First-principles data

Q: What does r2SCAN+rVV10 give for one NO molecule on free-standing monolayer h-BN with a four-atom hole (one N and its three neighbours) whose 6 rim atoms are replaced by O (in its physisorption well on the way in)?
A: The COM distance from the sheet midplane is 2.24 Å, the in-plane distance from the molecule's centre of mass to the defect centre is 0.19 Å, the angle between the line from the molecule's N to its O and the normal that points away from the sheet is 99 degrees, the q_Bader(molecule) is -0.01 e, the minimum N(molecule)–O(membrane) separation is 2.97 Å and the shortest distance from the molecule's O to the sheet's O is 3.14 Å.

Q: What does r2SCAN+rVV10 give for a single CH4 molecule on freestanding graphene with a pore formed by removing two fused rings (ten carbons) and capping each of the 8 edge atoms with one H (at the top of the permeation barrier)?
A: The COM distance from the sheet midplane is 0.25 Å, the in-plane distance from the molecule's centre of mass to the defect centre is 0.17 Å, the q_Bader(molecule) is 0.00 e, the shortest distance from the molecule's H to the sheet's H is 1.86 Å, the minimum H(molecule)–C(membrane) separation is 2.48 Å and the longest C-H bond length in the molecule is 1.090 Å.